Compound	Symmetry	Method	Result
InGaTe3	P21/c	r2SCAN+rVV10	me* (12° from [100]) 0.39 m_e; electron effective mass along a direction 12° from the reciprocal axis c* 0.64 m_e; electron effective mass me* along the b direction 0.77 m_e
GdY2SbO7	Cmcm	r2SCAN	me*[100] 0.60 m_e; electron effective mass me* along the b direction 0.62 m_e; electron effective mass along [001] 0.64 m_e
Fr4NaCl5	R-3m	r2SCAN+rVV10	me* in the ab plane 0.35 m_e; electron effective mass along [001] 0.41 m_e
Na5VO5	Pbcm	r2SCAN	electron effective mass along [001] 9.1 m_e; me*[100] 10 m_e; electron effective mass me* along the b direction 26 m_e
Rb2Li4BiSb	Pmm2	r2SCAN+rVV10	electron effective mass me* along the b direction 0.19 m_e; electron effective mass along [001] 0.24 m_e; me*[100] 0.27 m_e
CsCdAs	P4/nmm	r2SCAN+rVV10	me* in the ab plane 0.18 m_e; electron effective mass along [001] 1.3 m_e
C38H22Br2N2O6Zn	P-1	r2SCAN+rVV10	electron effective mass me* along the b direction 1.7 m_e; effective mass of electrons normal to the (100) plane 24 m_e; electron mass 15° off the c-axis 43 m_e
CsNaAgBr3	P21/m	r2SCAN+rVV10	electron effective mass me* along the b direction 0.44 m_e; electron effective mass along a direction 5° from the reciprocal axis c* 0.57 m_e; me* (5° from [100]) 0.65 m_e
RbLiY2O4	Cmcm	r2SCAN	me*[100] 0.45 m_e; electron effective mass me* along the b direction 0.99 m_e; electron effective mass along [001] 1.6 m_e
RuI3Br	P21/m	r2SCAN+rVV10	electron effective mass me* along the b direction 0.81 m_e; electron effective mass at 8° from [101] 0.95 m_e; electron effective mass at 5° from [10−1] 2.1 m_e
K2SnI4	Cmmm	r2SCAN+rVV10	electron effective mass along [001] 0.26 m_e; me*[100] 2.5 m_e; electron effective mass me* along the b direction 3.7 m_e
divanadium pentoxide	P1	r2SCAN+rVV10	electron effective mass at 2° from [101] 1.1 m_e; me* at 14° from the (010) plane normal 2.1 m_e; electron effective mass at 15° from [10−1] 43 m_e
cesium aluminum tungstate	P-3m1	r2SCAN	me* in the ab plane 5.3 m_e; electron effective mass along [001] 5.2 m_e
Cs2Fe2Br7	Cm	r2SCAN+U+rVV10	effective mass of electrons normal to the (100) plane 3.9 m_e
YAgW2O8	P-1	r2SCAN	electron effective mass at 12° from [1−1−1] 1.2 m_e; electron effective mass at 21° from [11−1] 1.6 m_e; electron effective mass at 16° from [1−11] 8.6 m_e
La2InGaSe5	Cmc21	r2SCAN+rVV10	me*[100] 0.17 m_e; electron effective mass along [001] 0.72 m_e; electron effective mass me* along the b direction 1.1 m_e
CeSc2I6	C2/m	r2SCAN+rVV10	electron effective mass me* along the b direction 0.88 m_e; conduction-band effective mass along the [101] axis 4.5 m_e; electron effective mass at 14° from [10−1] 6.8 m_e
RbAgTe	Pmma	r2SCAN+rVV10	me*[100] 0.21 m_e; electron effective mass me* along the b direction 0.91 m_e; electron effective mass along [001] 1.0 m_e
FrAuO2	Cmcm	r2SCAN+rVV10	electron effective mass along [001] 0.82 m_e; me*[100] 3.9 m_e; electron effective mass me* along the b direction 10 m_e
AcAg2BSe4	I222	r2SCAN	electron effective mass along [001] 0.36 m_e; me*[100] 0.55 m_e; electron effective mass me* along the b direction 0.70 m_e
Bi4CdS7	Cm	r2SCAN+rVV10	electron effective mass me* along the b direction 0.15 m_e; me*[100] 0.27 m_e; effective mass of electrons along the ab-plane normal 21 m_e
Li4Sr3As2P2	Immm	r2SCAN	electron effective mass me* along the b direction 0.25 m_e; me*[100] 0.83 m_e; electron effective mass along [001] 7.8 m_e
Pb2CoTeO6	P-1	r2SCAN+U	electron effective mass at 10° from [110] 0.52 m_e; electron effective mass at 24° from [1−11] 0.69 m_e; electron effective mass at 11° from [10−1] 0.77 m_e
Tl2PbTcCl8	P-1	r2SCAN+rVV10	electron effective mass at 5° from [101] 21 m_e
PaPuVO6	P-31c	r2SCAN	me* in the ab plane 3.9 m_e; electron effective mass along [001] 5.4 m_e
Ca2Co(BO3)2	C2/m	r2SCAN+U	me* at 10° from the (100) plane normal 19 m_e
CsNiGaF6	Imma	r2SCAN+U	electron effective mass me* along the b direction 0.99 m_e; electron effective mass along [001] 1.1 m_e; me*[100] 1.4 m_e
C5H5N2NaO4	P-1	r2SCAN+rVV10	me*[100] 2.9 m_e
BaCa2CdBr8	P2/m	r2SCAN+rVV10	electron effective mass at 15° from [10−1] 0.56 m_e; electron effective mass me* along the b direction 0.58 m_e; electron effective mass at 13° from [101] 0.66 m_e
LiPTeO5	P-1	r2SCAN	electron effective mass at 12° from [110] 1.3 m_e; electron effective mass along a direction 11° from the reciprocal axis c* 1.7 m_e; electron effective mass at 8° from [1−10] 4.6 m_e
BiNi2FeO6	R3	r2SCAN+U	me* in the ab plane 0.39 m_e; electron effective mass along [001] 0.38 m_e
Fr2In2As2O	C2/m	r2SCAN+rVV10	electron effective mass me* along the b direction 0.14 m_e; me* at 10° from the (100) plane normal 0.16 m_e; electron mass 10° off the c-axis 0.19 m_e